Calculated properties

With r²SCAN, we obtain for the (1 0 0) surface plane of AlBaPd2 (space group Pmmn) (film thickness 6.5 Å) an electronic DOS in a window of about ±0.2 eV centered on the Fermi energy of 0.474 states/eV per atom.
Calculations on AuPd4Sn (space group C2/m) with HSE06 yield an electronic DOS in a window of about ±0.2 eV centered on the Fermi energy of 0.293 states/eV per atom.
Calculations on Al2ScSi2 (space group P-3m1) with SCAN+rVV10 yield an electronic DOS in a window of about ±0.2 eV centered on the Fermi energy of 0.341 states/eV per atom.
With r²SCAN, we obtain for the (100) surface of Ba2Ag2CoO2Se2 (space group I4/mmm) (6.0 Å film) an electronic DOS in a window of about ±0.2 eV centered on the Fermi energy of 0.186 states/eV per atom, a spin polarization ratio near the Fermi energy of -58.28 % and a max. atomic spin moment ms of 2.536 μ_B.
Calculations on a (10-10) thin film of CrGeTa (slab thickness of about 12 Å, surface indexed in the ordered cell) with r²SCAN yield an electronic DOS in a window of about ±0.2 eV centered on the Fermi energy of 0.449 states/eV per atom, a spin polarization ratio near the Fermi energy of -44.55 % and a max. atomic spin moment ms of 2.642 μ_B.
Calculations on the (1 1 0) surface plane of AgAuIn (space group I4mm) (film thickness 15.2 Å) with r2SCAN+SOC yield an electronic DOS in a window of about ±0.2 eV centered on the Fermi energy of 0.286 states/eV per atom.
With r²SCAN, we obtain for the (1 1 0) surface plane of MnTa2W (space group P4/mmm) (film thickness 11.0 Å) (remark: doubtful: a missing or small moment may come from starting with too little spin, or none) an electronic DOS in a window of about ±0.2 eV centered on the Fermi energy of 0.789 states/eV per atom.
With r²SCAN, we obtain for a (110) film of Y4PtIn3 (about 10 Å thick (on the ordered crystal's own axes), with Lu for the outermost Y) an electronic DOS in a window of about ±0.2 eV centered on the Fermi energy of 0.650 states/eV per atom.
Calculations on a (110) film of Ti4RhAg (about 8 Å thick) with HISS (remark: doubtful: the cells may be in different spin or electronic states, so their differences needn't come from the stated change) yield an electronic DOS in a window of about ±0.2 eV centered on the Fermi energy of 0.629 states/eV per atom.
With r²SCAN, we obtain for the (1 0 0) surface plane of GaNi2Ti2 (space group P4/mbm) (film thickness 10.0 Å) an electronic DOS in a window of about ±0.2 eV centered on the Fermi energy of 0.954 states/eV per atom.
Calculations on the (1 1 0) surface plane of MnRhTe (space group F-43m) (film thickness 6.4 Å) with r²SCAN yield an electronic DOS in a window of about ±0.2 eV centered on the Fermi energy of 0.417 states/eV per atom, a spin polarization ratio near the Fermi energy of 73.92 % and a max. atomic spin moment ms of 4.083 μ_B.
With LDA, we obtain for the (1 0 0) surface plane of MgNiSn2 (space group Cmmm) (film thickness 9.2 Å) (remark: doubtful) an electronic DOS in a window of about ±0.2 eV centered on the Fermi energy of 0.588 states/eV per atom.
Calculations on a (001) thin film of CoCr2Te4 (approximately 12 Å thick, indexed in the ordered unit cell, with Se on the outermost Te sites) with r²SCAN yield an electronic DOS in a window of about ±0.2 eV centered on the Fermi energy of 0.383 states/eV per atom, a spin polarization ratio near the Fermi energy of 82.65 % and a max. atomic spin moment ms of 3.480 μ_B.
Calculations on the (1 1 0) surface plane of CaGaScZn (space group F-43m) (film thickness 4.9 Å) with r2SCAN+SOC yield an electronic DOS in a window of about ±0.2 eV centered on the Fermi energy of 0.658 states/eV per atom.
With BEEF-vdW, we obtain for the (11-20) surface plane of ScSe2Y (space group R3m) (film thickness 9.6 Å) an electronic DOS in a window of about ±0.2 eV centered on the Fermi energy of 0.633 states/eV per atom.
Calculations on the (010) surface of HfTiNi2 (space group P21/m) (5.9 Å film) with LDA yield an electronic DOS in a window of about ±0.2 eV centered on the Fermi energy of 1.186 states/eV per atom.